According to r2SCAN, ZnAu6Ba2Si (space group #225) has an E_f of -0.51 eV per atom.
At the r2SCAN+rVV10 level, ZnAcCsSe3 (space group #63) shows a volume of 33.9 Å^3/atom.
According to r2SCAN, MnCo5 (space group Cmmm) has a magnetic moment of 2.08 μB/atom.
According to r2SCAN, Mg4Pd3In8 (space group P-4m2) has an average Bader charge of Mg of 1.53 e, an average Bader charge of Pd of -1.36 e and an average Bader charge of In of -0.26 e.
At the r2SCAN level, V2MoSn (space group P4/mmm) shows a Drude plasma frequency of 3.57 eV, an rms Fermi velocity ⟨v_F²⟩^(1/2) of 3.67 ×10⁵ m/s, a figure of merit ρ_0λ of 14.9 ×10⁻¹⁶ Ω m², a minimum plasma energy ħω_p of 3.56 eV, a ħω_p (max) of 3.60 eV and a resistivity–mean free path product along the best axis of 13.3 ×10⁻¹⁶ Ω m².
At the r2SCAN level, AgPdV2S4 (space group P-3m1) shows a silver 4d density of states at the Fermi energy per eV per silver atom of 0.011, a palladium 4d density of states at the Fermi energy per eV per palladium atom of 0.81, a vanadium 3d density of states at the Fermi energy per eV per vanadium atom of 0.94 and a sulfur 3p density of states at the Fermi energy per eV per sulfur atom of 0.12.
At the r2SCAN level, ThPtAs (space group P3m1) shows an imaginary part of the interband dielectric function at 0.5 eV of 0.29, an imaginary part of the interband dielectric function at 0.75 eV of 2.6, an imaginary part of the interband dielectric function at 1 eV of 4.5, an imaginary part of the interband dielectric function at 1.25 eV of 10, an imaginary part of the interband dielectric function at 1.5 eV of 15 and an imaginary part of the interband dielectric function at 2 eV of 19.
According to r2SCAN, Zn4SrSi2 (space group #65) has an average interband contribution to Im(ε) in the 800–2500 nm range of 19.